Simulation summary

crystal & symmetry & system & method & result \\
\hline
LaFe2AlO6 & Imm2 & (100) surface, 11.1 Å film & HSE03 & electron affinity 4.4 eV \\
HgCuSI(010) & Pna21, #33 & 4.2 Å slab & r²SCAN & electron affinity 3.7 eV \\
NbZr4C5 & R-3m, #166 & - & PBEsol & bulk modulus 252 GPa \\
Co2Mn3 & C2/c, #15 & - & MEAM (force field) & volume 12 Å³ per atom \\
Ag2Cu3Al8 & Cmmm & neutral Al vacancy (11-fold site), 26-atom cell & r²SCAN & mean outward shift of the defect site's first shell of neighbours -0.248 Å; largest shift of a host atom 2.309 Å \\
Ga2Ni4Sr(101) & I4/mcm, #140 & 5.2 Å slab & r²SCAN & density of states within about 0.2 eV of the Fermi level 0.785 states/eV per atom \\
Ti5Te4 & I4/m & S substituting for Te, 1 in 12 & r²SCAN & substitution energy -1.2 eV \\
ilmenite-type ZnSiO3 & R-3 & In substituting for Zn, 1 in 8 & r2SCAN+D3(BJ)-ATM & substitution energy 2.9 eV \\